DFT results

Compound, Symmetry, System, Method, Remark, Result, experimental value
Hf3C2N, P-3m1, "(10-10) surface, 5.6 Å film", HSE06, -, average DOS within approximately ±0.2 eV of the Fermi level 0.427 states/eV per atom, -
B2 PdCu, Pm-3m, -, r2SCAN+D3(BJ), -, average DOS within approximately ±0.4 eV of the Fermi level 0.998 states/eV per atom, -
Ruddlesden–Popper Ba3Sn2O7, -, "substitutional Hf impurity at the Sn site, on 1 of 4 sublattice sites", r2SCAN+rVV10, doubtful: it includes the strain energy of another functional's geometry, substitution energy -5.86 eV, -
trigonal PtSbSe, P3m1, "(11-20)-oriented surface, film 3.9 angstroms in thickness", BEEF-vdW, doubtful: it includes the strain energy of another functional's geometry, specific surface energy 0.49 J/m², -
cubic Sc3ZnO, Pm-3m, "neutral Zn vacancy, 40-site supercell", r2SCAN+rVV10, -, average DOS within approximately ±0.4 eV of the Fermi level 0.623 states/eV per atom, -
tetragonal Ti4PdZn, P4/mmm, -, HSE06, -, average DOS within approximately ±0.4 eV of the Fermi level 0.486 states/eV per atom, -
cinnabar-type HgSe, P3221, "substitutional B impurity at the Hg site, doped with 16.7% boron", r2SCAN+D3(BJ), -, calculated maximum bandgap in the neighbourhood of the Fermi energy 0.595 eV; calculated E_LUMO − E_HOMO 0.000 eV, undoped HgSe (F-43m): band gap = 0.0 eV (zero-gap material)
tetragonal Ba2Ni3PdP8, P-4m2, -, HISS+SOC, -, calculated VBM–CBM gap 0.00 eV, -
trigonal Mg7Pd2Ag, P3m1, -, r2SCAN, -, average DOS within approximately ±0.2 eV of the Fermi level 0.388 states/eV per atom, -
tetragonal CaLa2Si2, P4/mbm, "substitutional Zn impurity at the Si site, on 1 of 12 sublattice sites", r2SCAN, -, lattice constant a 7.852 Å; lattice parameter c 4.516 Å; mean separation between the doped site and its nearest neighbour (NN) 2.490 Å; volumetric strain based on volume per atom 0.492 %, -
tetragonal BaMg2AgGe, I4mm, -, LDA, -, average DOS within approximately ±0.4 eV of the Fermi level 0.444 states/eV per atom, -
InAl2NP2, Imm2, -, HSE12s, -, calculated VBM–CBM gap 1.76 eV, -